Computed values

Compound & Space group & Case & Method & Result \\
\hline
SrPdSb & P-6m2 & (11-20) surface, 6.8 Å film & r²SCAN & electron work function 3.8 eV \\
ordered Mg₀.₂₅Hg₀.₇₅Se₀.₂₅Te₀.₇₅ & #160 & - & GGA-PBEsol & E_form -0.3 eV/atom \\
TaCoCuAl intermetallic & #216 & (110) surface plane, 4.2 Å film & HISS+SOC & E_vac − E_CBM 4.6 eV \\
ordered In₀.₁₂₅Ga₀.₃₇₅Al₀.₅Se & #156 & - & DD-RSH-CAM & computed largest energy gap near the Fermi level 1.837 eV; computed ε(lowest unoccupied) − ε(highest occupied) 1.837 eV \\